Crystal  Functional  Dopant segregation energy referenced to the bulk [eV]  Electron barrier height shift [eV]
S for Si in plane 3 (site 2, with 1 Ge and 3 Si as neighbours) at a contact of amorphous Ti0.33(Si,Ge)0.67 on Si0.5Ge0.5, sample 4  r2SCAN (unrelaxed)  -0.13  -0.217